Simulation summary

With r2SCAN+rVV10, we obtain for a 2D form of Sn₄MoS₁₀ (space group No. 12) (2-layer) a mean distance to the nearest neighbour of 2.507 Å, a height between the outermost atoms of 8.818 Å and a mean spacing of the layers of 5.809 Å.

Calculations on the (110) facet of La₅CS₄ (space group No. 87) (6.4 Å thick film) with r2SCAN meta-GGA yield a mean distance to the nearest neighbour of 2.763 Å, a distance between the film's outermost nuclei of 5.188 Å and a shortest distance between two atoms of 2.536 Å.

Calculations on the (001) facet of Mo₈W₂Ta (space group No. 12) (11.9 Å thick film) with r2SCAN meta-GGA yield a mean distance to the nearest neighbour of 2.624 Å, a distance between the film's outermost nuclei of 10.98 Å and a shortest distance between two atoms of 2.521 Å.

Calculations on the (100) facet of PtZnCaGe₂ (space group No. 119) (8.3 Å thick film) with r2SCAN meta-GGA yield a mean distance to the nearest neighbour of 2.580 Å, a distance between the film's outermost nuclei of 7.301 Å and a shortest distance between two atoms of 2.440 Å.

Calculations on a (101)-cut slab of PdCo₂Fe₂ (thickness ≈ 11 Å, indices referred to the ordered cell, Ir substituted for the outermost Co) with DFT (PBEsol) yield a mean distance to the nearest neighbour of 2.416 Å, a height between the outermost atoms of 10.20 Å and a distance from a replaced site to the nearest atom of the rest of the film of 2.410 Å.

Calculations on the (001) surface of La2Sb (space group Pnma) (10.5 Å film) with r2SCAN meta-GGA yield a mean distance to the nearest neighbour of 3.268 Å, a distance between the film's outermost nuclei of 9.236 Å and a shortest distance between two atoms of 3.164 Å.

Calculations on the (112̄0) facet of PdBaGe₂ (space group No. 166) (4.3 Å thick film) with r2SCAN meta-GGA yield a mean distance to the nearest neighbour of 2.738 Å, a distance between the film's outermost nuclei of 2.339 Å and a shortest distance between two atoms of 2.514 Å.

With r2SCAN meta-GGA, we obtain for the (112̄0) facet of Al₃PtRu₄Ti₂ (space group No. 160) (4.3 Å thick film) a mean distance to the nearest neighbour of 2.485 Å, a distance between the film's outermost nuclei of 2.192 Å and a shortest distance between two atoms of 2.390 Å.

Calculations on the (100) facet of Al₅Co₂Hf (space group No. 139) (5.9 Å thick film) with r2SCAN meta-GGA yield a mean distance to the nearest neighbour of 2.469 Å, a distance between the film's outermost nuclei of 4.044 Å and a shortest distance between two atoms of 2.330 Å.

Calculations on the (10-10) surface of V2FePt6 (space group P-62m) (12.7 Å film) with r2SCAN meta-GGA (remark: not the ground state) yield a mean distance to the nearest neighbour of 2.613 Å, a distance between the film's outermost nuclei of 11.14 Å and a shortest distance between two atoms of 2.543 Å.

Calculations on the (100) surface of PbO2 (space group I4/m) (11.2 Å film) with r2SCAN meta-GGA yield a mean distance to the nearest neighbour of 2.151 Å, a distance between the film's outermost nuclei of 10.91 Å and a shortest distance between two atoms of 2.108 Å.

With HSE06 hybrid DFT, we obtain for the (010) facet of Sn₂CaS₅ (space group No. 2) (12.8 Å thick film) a mean distance to the nearest neighbour of 2.437 Å, a distance between the film's outermost nuclei of 12.72 Å and a shortest distance between two atoms of 2.308 Å.

With HSE06 hybrid DFT, we obtain for the (100) surface of CaTi2WO8 (space group C2/m) (7.0 Å film) a mean distance to the nearest neighbour of 1.823 Å, a distance between the film's outermost nuclei of 6.385 Å and a shortest distance between two atoms of 1.698 Å.

Calculations on the (112̄0) facet of Zr₂Se (space group No. 194) (3.5 Å thick film) with r2SCAN meta-GGA yield a mean distance to the nearest neighbour of 2.768 Å, a distance between the film's outermost nuclei of 2.846 Å and a shortest distance between two atoms of 2.768 Å.

With r2SCAN meta-GGA, we obtain for the (100) facet of AlCoLa (space group No. 57) (16.7 Å thick film) a mean distance to the nearest neighbour of 2.569 Å, a distance between the film's outermost nuclei of 15.25 Å and a shortest distance between two atoms of 2.464 Å.

With r2SCAN meta-GGA, we obtain for the (11-20) surface of MgSc4AgZn2 (space group R-3m) (9.6 Å film) a mean distance to the nearest neighbour of 2.836 Å, a distance between the film's outermost nuclei of 7.911 Å and a shortest distance between two atoms of 2.759 Å.